Computed values

formula, space group, system, functional, remark, surface energy [J/m2]
cesium calcium tin bromide (Cs3CaSn2Br9), #46, (110) face, r2SCAN+rVV10, -, 0.26
Ti-Ru-Ir compound Ti2RuIr, #123, (111) face, r²SCAN, -, 2.04
Ta-Au compound Ta3Au, #166, (10-10) face, r²SCAN, -, 2.42
Au2AlO2, P-3m1, (01-13) surface, r²SCAN, -, 1.17
Hf2Zr5B4N4, P3m1, (0001) surface, r²SCAN, -, 2.56
platinum germanide (Pt8Ge), #162, (2-1-12) face, r²SCAN, -, 1.49
barium yttrium telluride (BaY2Te4), #122, (321) face, r2SCAN+rVV10, -, 0.56
Ti7CuAl4, Pm, (101) surface, r²SCAN, -, 1.89
lanthanum iridium silicide (La4Ir9Si2), #164, (10-13) face, r2SCAN+rVV10, -, 1.96
Zn2NH2F3 (102) surface, #59, -, r²SCAN, -, 0.29
CdMgLi4As2Te (01-11) surface, #156, -, r2SCAN+rVV10, -, 0.50
Sn2NaI3Br2 (131) surface, #63, -, r²SCAN, perhaps lowered by a distortion, 0.08